First-principles data

| crystal | space group | case | functional | calculated gap between filled and empty levels [eV] |
|---|---|---|---|---|
| AlGaPSb | P3m1, trigonal | neutral aluminum-on-gallium antisite defect (AlGa) (site 3 of 3), 48-atom cell | TM | 0.000 |
| Ag2Se3Sn | Fdd2, orthorhombic | sodium atom occupying a silver lattice site (NaAg) (site 1 of 3), 1 in 8 | HISS | 0.853 |